CdSiN2 [#160] / MACE-MPA-0 (machine-learned potential) / volume: 13 Å³/atom